At the HSE06 on r²SCAN geometries level, an In atom (bonded to 5 O; to 4 O without the defect; 3.74 Å from the defect) at an O vacancy with one H 3.3 Å away (charge -1; as H on metal; the missing O was bonded to 3 In and 1 Zn; the metals nearest to the vacant site are In at 1.8 Å, In at 1.9 Å, In at 2.0 Å, In at 3.4 Å and In at 3.5 Å) in a-In-Zn-O (cation ratio In:Zn = 2:1) (remark: such values missed their lab check, which had only other elements; a learned potential made the glass; metals trap two of the electrons, and in HSE06 such forms are almost never as stable as charge +1) shows a nuclear quadrupole interaction constant C_Q(¹¹⁵In) of 263 MHz.

According to HSE06 on r²SCAN geometries, an In atom (bonded to 6 O; 2.64 Å from the defect) at interstitial H (charge +1; as a hydroxyl; nearest metals Ga at 2.5 Å, In at 2.6 Å, Ga at 2.7 Å, In at 2.9 Å and Ga at 2.9 Å) in amorphous InGaZnO_x (In/Ga/Zn molar ratio 2/3/1) (remark: such values missed their lab check, which had only other elements; a learned potential made the glass; the sign means little, as η is near 1) has a nuclear quadrupole interaction constant C_Q(¹¹⁵In) of -363 MHz.